Calculated properties

We ran PBEsol on HSE06 geometries on a Ti atom occupying a Zr lattice site (TiZr) in baddeleyite (ZrO₂) (q = -1, S = 1/2, approximately C1 symmetry) and found that its integrated spin density summed over all O sites is 0.11 electrons, its integrated spin density summed over all Ti sites is 0.79 electrons and its integrated spin density summed over all Zr sites is 0.10 electrons.
When an Os atom occupying a Ti lattice site (OsTi) in tetragonal TiSrO₃ (space group I4/mcm, tetragonal) (q = +1, S = 3/2, approximately C1 symmetry) is calculated with HSE06 (remark: some of the distortion may be the host's own), the integrated spin density summed over all O sites is 0.98 electrons, the integrated spin density summed over all Os sites is 1.94 electrons, the integrated spin density summed over all Sr sites is 0.01 electrons and the integrated spin density summed over all Ti sites is 0.07 electrons.